Calculated properties

With DFT-LDA, we obtain for ordered Sn0.4Si0.5Ge0.1 [Imm2] (remark: doubtful: it includes the strain energy of another functional's geometry) an enthalpy of mixing ΔH_mix from the Imm2 end members Sn2Si3 and Sn2Ge3 of 3.715 meV per atom.